Computed values

[harmonic transition-state theory on rev-vdW-DF2] CHCHCHCCHCH(ads) → CHCHCHC(ads) + C₂H₂(ads) on Ru(101̄1) (remark: this method missed its lab check on barriers): log10 of the forward rate coefficient in s⁻¹ at 200 °C = 4.8, log10 of the forward rate coefficient in s⁻¹ at 300 °C = 6.2, log10 of the forward rate coefficient in s⁻¹ at 400 °C = 7.3, base-10 logarithm of the per-site reverse rate constant in s⁻¹ at 300 °C and unit coverages = 0.1